Simulation summary

Zr6Ni2Li3CuAl6 (P-6) / MACE-MPA-0 (machine-learned potential) / formation energy -0.34 eV/atom
Ti3FeAl3Si2 (P-62m) / HSE06 / formation energy -0.40 eV/atom
NaAgGaBO₄ (I4̄) / r2SCAN / formation energy -1.87 eV/atom
Sc3RuGa2AlZn2 (Amm2) / LDA (remark: doubtful: it includes the strain energy of another functional's geometry) / formation energy -0.51 eV/atom
SnGeSe2 (P21/m) / vdW-DF-C09 (remark: doubtful: it includes the strain energy of another functional's geometry) / formation energy -0.39 eV/atom
Mg₅Ga₄Al₄ (I4/m) / SevenNet-l3i5 (machine-learned potential) / formation energy -0.08 eV/atom
La2SSe2 (Cmcm) / PBEsol / formation energy -2.07 eV/atom
full-Heusler ZrNi₂Sn / BEEF-vdW / formation energy -0.51 eV/atom
La₃NPBi (P2₁/m) / r2SCAN+D3(BJ)-ATM+SOC (remark: doubtful: it includes the strain energy of another functional's geometry) / formation energy -1.51 eV/atom
C14 TaCo₂ / LDA (remark: doubtful: it includes the strain energy of another functional's geometry) / formation energy -0.24 eV/atom
Al₅PAs₄ (Imm2) / AM05 (remark: doubtful: it includes the strain energy of another functional's geometry) / formation energy -0.42 eV/atom
Cs₃Au₂I (C2/c) / SevenNet-l3i5 (machine-learned potential) / formation energy -0.76 eV/atom
Pt₂Pd₆AsP (Cm) / PET-MAD-S 1.6 (machine-learned potential) / formation energy -0.33 eV/atom
Ca₃MgTi₄O₁₂ (Pm) / r2SCAN / formation energy -3.40 eV/atom
Sr₂ZrTiO₆ (I4/m) / r2SCAN / formation energy -3.56 eV/atom
Sr₄PSbI₂ (P2/m) / PBEsol / formation energy -1.45 eV/atom
CrIr₅ (Cmmm) / PBEsol / formation energy -0.14 eV/atom
Ag6Ni2RhAu3 (Cmmm) / LDA (remark: doubtful: it includes the strain energy of another functional's geometry) / formation energy 0.19 eV/atom
Sc₄IrCoNi₂ (R3̄m) / r2SCAN+rVV10 / formation energy -0.59 eV/atom
Ti₂VMo₂ (R3̄m) / r2SCAN / formation energy -0.07 eV/atom
Cs2Zn2STe2 (C2/m) / PET-OMat-S (machine-learned potential) / formation energy -0.85 eV/atom
ScZr₂P (Cmcm) / MS-PBEl (remark: doubtful: it includes the strain energy of another functional's geometry) / formation energy -0.83 eV/atom
BaMg₂ (P6₃/mmc) / HSE06 (remark: doubtful: it includes the strain energy of another functional's geometry) / formation energy -0.10 eV/atom; vs experiment: formation enthalpy = -6.4 kJ/mol (Laves phase)
Pb₃SnSe₄ (Cmmm) / optPBE-vdW / formation energy -0.57 eV/atom